| Formula | System | Functional | Remark | Result |
|---|---|---|---|---|
| hafnium oxide HfO₂ | neutral V_O (on the site with bonds of Hf 2.14, Hf 2.16, Hf 2.24, Hf 2.25 Å), monoclinic, charge state 0 | CCSD(T) embedded in RPA+ | this method missed its lab check | formation energy (against half a free O2 molecule) 7.07 eV |
| sodium hydride NaH | Schottky pair, rock-salt | RPA+ on r2SCAN's orbitals | - | formation energy (far apart and fully charged) 1.98 eV |
| LiF | neutral F vacancy, rock-salt, charge 0, unpaired electrons: 1 | RPA+ on r2SCAN's orbitals | not checked against measurements | formation energy (against half a free F2 molecule) 7.55 eV |
| barium fluoride BaF₂ | neutral V_F, fluorite-type, charge state 0, unpaired electrons: 1 | RPA+ on HSE06's orbitals | not checked against measurements | formation energy (against half a free F2 molecule) 6.81 eV |
| SrF2 | Frenkel pair of F, fluorite-type | RPA+ on HSE06's orbitals | - | formation energy (far apart and fully charged) 2.36 eV |
| copper oxide Cu₂O | neutral V_O, cuprite, charge state 0 | RPA+ on r2SCAN's orbitals | this method missed its lab check | formation energy (against half a free O2 molecule) 2.49 eV |
| BaS | Schottky pair, rock-salt | RPA+ on r2SCAN's orbitals | not checked against measurements | formation energy (far apart and fully charged) 5.15 eV |
| Al2O3 | neutral O vacancy (on the site with bonds of Al 1.75, Al 1.87, Al 1.87 Å), θ-phase, charge 0 | HSE06 | this method missed its lab check | formation energy (against half a free O2 molecule) 6.77 eV |
| sodium bromide NaBr | neutral V_Br, rock-salt, charge state 0, unpaired electrons: 1 | RPA+ on r2SCAN's orbitals | this method missed its lab check | formation energy (against half a free Br2 molecule) 4.66 eV |
| indium gallium zinc oxide InGaZnO₄ | neutral V_O (on the site with bonds of Ga 1.94, In 2.21, In 2.21, In 2.23 Å), ordered crystalline, charge state 0 | RPA+ on r2SCAN's orbitals | this method missed its lab check | formation energy (against half a free O2 molecule) 5.04 eV |